Computed values

Within r²SCAN, near-interfacial V_O in an amorphous La2O3/HfO2 bilayer, both layers amorphous (within a-HfO2, 5.4 Å beyond interface 1, first shell of 3 Hf) (remark: one site in one model; the glass itself may hold the carrier; the same calculation in HSE06 missed its lab check) is found to have a (0/-2) charge transition level above the VBM of amorphous La2O3 of 3.44 eV. iridium interstitial in amorphous Nb2O5 (q = +3 e, Fermi level in mid-gap, arithmetic mean over the global-minimum sites of the cells) was studied in DD-PBE0 on r2SCAN geometries (remark: not checked against measurements; a learned potential made the glass; the glass settled further in some cells), where its solution energy relative to a free Ir atom equals -6.66 eV. the elementary step SiBrCl3* → SiBrCl2* + Cl* on the Si-terminated (210) surface of HfSi (cell with b < c < a) was studied in optB88-vdW//rev-vdW-DF2 (remark: the same calculation in rev-vdW-DF2 missed its lab check), where its energy barrier for the surface reaction from the adsorbed initial state equals 0.36 eV and its ETS relative to the gas-phase reactant equals -0.48 eV. A Zn atom (bonded to 4 O; 3.50 Å from the defect) at interstitial H (charge +1; as a hydroxyl; nearest metals Ga at 2.3 Å, Ga at 2.4 Å, Ga at 2.7 Å, Ga at 3.0 Å and Ga at 3.0 Å) in amorphous indium gallium zinc oxide with an atomic ratio of In:Ga:Zn = 1:4:1 was studied in r²SCAN (remark: not checked against measurements; a learned potential made the glass; without the cell's charged background, about 0.2 eV higher per unit of positive charge; with the core hole its sign may differ), where its ΔEB(Zn 1s, initial state) with respect to the pristine-film Zn average equals 0.38 eV and its initial-state contribution to the Zn 1s binding energy shift, referenced to the same atom with no defect present equals 0.05 eV. Within PBEsol, the band of the rock of CH3 bonded to N (mixed with the antisymmetric N-C stretch of CH3 bonded to N; the 3rd highest in wavenumber of 3 such; 5 modes per cell) at the reacting site after the step SiMe2(NMe2)2 → SiMe2(NMe2)* + NMe2* on bare monoclinic HfO2(-111) (1.3 nm² cell) (remark: not checked against measurements; the product may have lower forms) is found to have a surface-normal component of the infrared intensity per cell of 2.5 km/mol. Within r²SCAN, an O atom (neighbours Ga at 1.87 Å (which has 4 O), In at 2.11 Å (5 O), In at 2.19 Å (6 O); 2.53 Å from the defect) at an O vacancy (charge +2; the missing O was bonded to 3 Ga; nearest metals Ga at 1.9 Å, Ga at 2.2 Å, Ga at 2.6 Å, In at 2.8 Å and Ga at 3.1 Å) in In-Ga-O in the amorphous phase (In:Ga at. ratio 1:2) (remark: not checked against measurements; a learned potential made the glass; includes a lasting rearrangement of the glass; without the cell's charged background, about 0.2 eV higher per unit of positive charge; with the core hole its sign may differ) is found to have a ΔEB(O 1s, initial state) with respect to the pristine-film O average of 0.40 eV and an initial-state contribution to the O 1s binding energy shift, referenced to the same atom with no defect present of 0.54 eV. Within HSE06, an O vacancy with added F near the interface of SiO2 on the polar faces of GaN (1.4 Å into the amorphous SiO2 from interface 2, the N face, (000-1), of GaN against SiO2) (remark: one site in one model; shallow levels aren't counted) is found to have a stable charge state for EF from EV to EC in GaN of 1 e. A gain peak (mostly the antisymmetric N-C stretch of CH3 bonded to N) in the infrared difference spectrum (after less before, reacting groups only, field normal to the surface, 20 cm-1 line width) of the step N-H* + Hf(NMe2)4 → N-Hf(NMe2)3* + HNMe2 on (10-10) surface of β-Si3N4 bearing 4.5 NH2 and 4.5 NH per square nanometer (slab model with a cell area of 1.3 nm²) was studied in r2SCAN+rVV10 (remark: such values missed their lab check in r2SCAN+rVV10; the product may have lower forms), where its harm. freq. equals 1178 cm⁻¹. Within HSE06 on r2SCAN geometries, a Ga atom (bonded to 5 O; 2.70 Å from the defect) at interstitial H (charge -1; as a hydroxyl; nearest metals Ga at 2.4 Å, Zn at 2.5 Å, Zn at 2.6 Å, Zn at 2.6 Å and Ga at 2.7 Å) in Ga-Zn-O in the amorphous phase (Ga:Zn at. ratio 2:1) (remark: such values missed their lab check; a learned potential made the glass; metals trap two of the electrons; includes a lasting rearrangement of the glass) is found to have a ⁷¹Ga C_Q of -10.4 MHz. Within r²SCAN, a Cr interstitial in luzonite Ga0.75Al0.25As in P-43m (ordered alloy) (remark: a lower state may be missing) is found to have a number of unpaired spins in charge state +1 of 5 and an on-site magnetic moment of Cr in the +1 charge state, integrated over the PAW sphere of 3.59 Bohr magnetons. Cleavage on the (100) plane of Mo2C in Pbcn (ζ-Fe2N-type structure, axes a < c < b) was studied in r²SCAN (remark: this method missed its lab check; leaves out plastic flow and lattice trapping), where its Griffith fracture toughness K_Ic (min. over crack front orientations) equals 1.63 MPa m^0.5 and its maximum Griffith mode-I fracture toughness over crack-front directions equals 1.65 MPa m^0.5. the CpRh(η4-C4H6)/HCOOH thermal ALD process for Rh on Rh(100) (doses: 10 Pa for 2 s then 100 Pa for 10 s, with 5 s purges) was studied in a mean-field microkinetic model on r2SCAN+rVV10//rev-vdW-DF2 (worse than guessing on published processes) (remark: this model missed its lab check; the precursor already loosens a ligand as it lands; the model has no sink for the precursor's carbon, so any that stays limits growth; saturation is unsure, as dense layers rebuild the surface; self-limited growth, with solid C favoured; the cycles swing, perhaps falsely, and their mean is taken), where its net growth per cycle (GPC) of Rh at 400 °C equals 1.2 atoms/nm². Within r²SCAN, substitutional Pt on the Ta site in amorphous Ta40W35Si25 (site average) (remark: not checked against measurements; a learned potential made the glass; only 2 sites gave a value; sites were chosen for an easy hop of the host's atom) is found to have an Eb(solute–V_Ta), neighbouring pair, positive for attraction of 0.06 eV, a ΔE‡ for the hop into a neighboring Ta vacancy of 0.55 eV and a relative activation energy for vacancy hopping vs Ta (barrier difference less binding) of -0.45 eV. 4L GaSe (AbbA/CaaC/AbbA/BccB) (site letters run upward through the stack, cations lowercase and anions uppercase) was studied in r2SCAN+rVV10 (remark: not checked against measurements), where its layer-layer binding energy per vdW interface equals 15.01 meV Å⁻², its potential step (top vacuum minus bottom vacuum) equals -17.5 mV and its P_2D (out of plane, positive upward) equals -0.155 pC/m. The band of the scissor of OH2 bonded to Y (one mode per cell) at the reacting site before the step Y-O-H* + HfCl4 → Y-O-HfCl3* + HCl (earlier: YCp3 binds at O-H and loses Cp as CpH, then H2O replaces the grafted group's Cp with OH, releasing CpH (twice)) on α-cristobalite SiO2(101) with 4.9 single silanols per nm² (1.6 nm² cell) was studied in r2SCAN+rVV10 (remark: such values missed their lab check in r2SCAN+rVV10; one OH had gained or lost an atom beforehand, which the equation doesn't show; noisy force constants), where its harm. freq. equals 1585 cm⁻¹ and its ω_harm (D in place of H) equals 1156 cm⁻¹. Within DD-r2SCAN + one-dimensional multiphonon theory with HSE06 coupling, B-site C in c-BN (net spin moment: 1 μB for charge 0, 0 μB for charge -1) (remark: one charge is never the lowest (negative U); near or past the s-wave limit, so it only shows fast capture; such values missed their lab check badly, and real capture can be far faster) is found to have a direct multiphonon electron capture cross-section at room temperature, charge state 0 of 2e-13 cm².